First-principles data

r²SCAN run on NiV8 (I4/mmm), (100)-oriented surface, 17.4 Å thick layer (remark: doubtful: the cells may be in different spin or electronic states, so their differences needn't come from the stated change) finished: surface energy = 3.19 J/m²
PBEsol+D3(BJ) run on Al3Ga2 (R-3m), (10-11)-oriented surface, 10.0 Å thick layer finished: density of states within about 0.2 eV of the Fermi level = 0.415 states/eV per atom
r²SCAN run on lanthanum ferrite (R-3c), (11-20)-oriented surface, 8.2 Å thick layer finished: work function = 4.19 eV
BEEF-vdW run on Hf2TiTe6 (P-3m1), Se substituting for Te (site 1 of 3), 1 in 24 finished: substitution energy = -0.78 eV